Calculated properties

DFT (r2SCAN) gives Ru2Fe4CoNi5 (I4mm) (remark: doubtful: it includes the strain energy of another functional's geometry) a ΔH$_{mix}$ relative to RuFe$_2$Ni$_3$ (P4/mmm) and RuFe$_2$Co$_3$ (P4/mmm) of 17.98 meV/atom.